With r2SCAN with half a core hole, we obtain for an O atom (neighbours In at 2.06 Å (which has 6 O), In at 2.07 Å (5 O), In at 2.23 Å (6 O)) in amorphous In2O3 (defect-free, quenched sample 4, 1 eV broadening, energy scale calibrated to ZnO's measured peak) (remark: such values missed their lab check; a learned potential made the glass) an onset of the O K-edge absorption (where the cross-section reaches 0.25 Mb) of 531.03 eV, a centroid of the O K-edge absorption (over 528 to 548 eV) of 538.21 eV, a peak energy of the O K-edge absorption (1st of 2 peaks) of 533.8 eV and a peak energy of the O K-edge absorption (2nd of 2 peaks) of 537.5 eV. Calculations on an O atom (neighbours Zn at 1.99 Å (which has 4 O), Zn at 2.00 Å (4 O), Ga at 2.06 Å (5 O), In at 2.25 Å (5 O); 2.3 Å from the defect) at an O vacancy (charge +2; the missing O was bonded to 1 In, 1 Ga and 2 Zn; nearest metals Zn at 1.8 Å, Zn at 1.8 Å, Ga at 2.7 Å, In at 3.0 Å and Zn at 3.0 Å) in a-InGaZnO4 model prepared by cooling at 3 K/ps (1 eV broadening, energy scale calibrated to ZnO's measured peak) with LAK with a full core hole on r2SCAN geometries (remark: such values missed their lab check; a learned potential made the glass; includes a lasting rearrangement of the glass) yield an onset of the O K-edge absorption (where the cross-section reaches 0.25 Mb) of 531.69 eV, a centroid of the O K-edge absorption (over 528 to 548 eV) of 538.29 eV, a peak energy of the O K-edge absorption (1st of 3 peaks) of 533.3 eV, a peak energy of the O K-edge absorption (2nd of 3 peaks) of 535.9 eV and a peak energy of the O K-edge absorption (3rd of 3 peaks) of 540.6 eV. Calculations on an O atom (neighbours Ga at 1.82 Å (which has 5 O), Ga at 1.91 Å (5 O), Ga at 2.20 Å (6 O)) in non-crystalline Ga2O3 (defect-free, quenched sample 4, rearranged to a lower form, 1 eV broadening, energy scale calibrated to ZnO's measured peak) with r2SCAN with half a core hole (remark: such values missed their lab check; a learned potential made the glass) yield an onset of the O K-edge absorption (where the cross-section reaches 0.25 Mb) of 532.39 eV, a centroid of the O K-edge absorption (over 528 to 548 eV) of 538.82 eV, a peak energy of the O K-edge absorption (1st of 2 peaks) of 534.2 eV and a peak energy of the O K-edge absorption (2nd of 2 peaks) of 540.4 eV. With LAK with a full core hole on r2SCAN geometries, we obtain for an O atom (neighbours Ga at 1.90 Å (which has 4 O), Zn at 1.99 Å (4 O), In at 2.23 Å (6 O), In at 2.27 Å (5 O)) in amorphous In-Ga-Zn-O (In:Ga:Zn = 2:1:2) (defect-free, quenched sample 4, rearranged to a lower form, 1 eV broadening, energy scale calibrated to ZnO's measured peak) (remark: such values missed their lab check; a learned potential made the glass) an onset of the O K-edge absorption (where the cross-section reaches 0.25 Mb) of 532.30 eV, a centroid of the O K-edge absorption (over 528 to 548 eV) of 538.35 eV, a peak energy of the O K-edge absorption (1st of 2 peaks) of 534.7 eV and a peak energy of the O K-edge absorption (2nd of 2 peaks) of 537.8 eV. With LAK with a full core hole on r2SCAN geometries, we obtain for an O atom (neighbours Ga at 1.91 Å (which has 5 O), Zn at 2.00 Å (4 O), In at 2.08 Å (5 O), Zn at 2.27 Å (5 O)) in amorphous In-Ga-Zn-O (In:Ga:Zn = 1:2:1) (defect-free, quenched sample 3, 1 eV broadening, energy scale calibrated to ZnO's measured peak) (remark: such values missed their lab check; a learned potential made the glass) an onset of the O K-edge absorption (where the cross-section reaches 0.25 Mb) of 532.13 eV, a centroid of the O K-edge absorption (over 528 to 548 eV) of 538.21 eV and a peak energy of the O K-edge absorption (the only peak) of 536.6 eV. With r2SCAN with a full core hole, we obtain for an O atom (neighbours Ga at 1.81 Å (which has 4 O), Ga at 1.83 Å (4 O), In at 2.19 Å (6 O); 1.63 Å from the defect) at an O vacancy (charge +2; the missing O was bonded to 1 In and 3 Ga; nearest metals In at 2.0 Å, Ga at 2.3 Å, Ga at 2.5 Å, Ga at 2.6 Å and Ga at 2.9 Å) in amorphous In-Ga oxide (In:Ga = 1:1) (1 eV broadening, energy scale calibrated to ZnO's measured peak) (remark: such values missed their lab check; a learned potential made the glass) an onset of the O K-edge absorption (where the cross-section reaches 0.25 Mb) of 532.24 eV, a centroid of the O K-edge absorption (over 528 to 548 eV) of 539.25 eV, a peak energy of the O K-edge absorption (1st of 6 peaks) of 533.8 eV, a peak energy of the O K-edge absorption (2nd of 6 peaks) of 535.1 eV, a peak energy of the O K-edge absorption (3rd of 6 peaks) of 537.1 eV and a peak energy of the O K-edge absorption (4th of 6 peaks) of 541.4 eV. With r2SCAN with half a core hole, we obtain for an O atom (neighbours Ga at 1.87 Å (which has 4 O), Zn at 1.96 Å (4 O), Zn at 2.04 Å (4 O), In at 2.17 Å (5 O)) in amorphous In-Ga-Zn-O (In:Ga:Zn = 3:1:2) (defect-free, quenched sample 1, 1 eV broadening, energy scale calibrated to ZnO's measured peak) (remark: such values missed their lab check; a learned potential made the glass) an onset of the O K-edge absorption (where the cross-section reaches 0.25 Mb) of 532.28 eV, a centroid of the O K-edge absorption (over 528 to 548 eV) of 539.00 eV and a peak energy of the O K-edge absorption (the only peak) of 537.4 eV. With r2SCAN with half a core hole, we obtain for an O atom (neighbours Zn at 1.95 Å (which has 4 O), Zn at 1.98 Å (4 O), Zn at 1.99 Å (3 O), Zn at 2.00 Å (4 O); 2.34 Å from the defect) at an O vacancy (charge 0; the missing O was bonded to 1 In and 3 Zn; nearest metals In at 1.5 Å, Zn at 1.8 Å, Zn at 1.9 Å, Zn at 2.6 Å and Zn at 3.0 Å) in amorphous In-Ga-Zn-O (In:Ga:Zn = 5:1:6) (1 eV broadening, energy scale calibrated to ZnO's measured peak) (remark: such values missed their lab check; a learned potential made the glass) an onset of the O K-edge absorption (where the cross-section reaches 0.25 Mb) of 531.57 eV, a centroid of the O K-edge absorption (over 528 to 548 eV) of 538.64 eV, a peak energy of the O K-edge absorption (1st of 2 peaks) of 535.9 eV and a peak energy of the O K-edge absorption (2nd of 2 peaks) of 540.4 eV.